DFT results

DFT-HSE06 gives HgZn(SCN)4 (I-4) a computed bandgap energy of 3.64 eV.

DFT-HSE06 predicts that K3 O6 Sb2 Tm1 (P-3m1, no. 164) (remark: 4f levels left out) has a computed bandgap energy of 3.77 eV.

DFT-HSE06 gives Bi3 S1 Te2 (P-3m1, no. 164) a computed bandgap energy of 0.00 eV.

DFT-HSE06 gives Ca2 O4 Sr1 Zn1 (Cmcm, no. 63) a computed bandgap energy of 4.63 eV.

GW (G0W0 from r²SCAN) gives Ga(NH3)F3 (Aem2) a computed bandgap energy of 9.92 eV.

DFT-HSE06 gives AgNiNpO6 (P-31c) a computed bandgap energy of 0.19 eV.

DFT-HSE06 predicts that LiFeF3 (P21/m) has a computed bandgap energy of 3.74 eV.

DFT-HSE06 gives ScSbSe3 (R3m) a computed bandgap energy of 1.24 eV.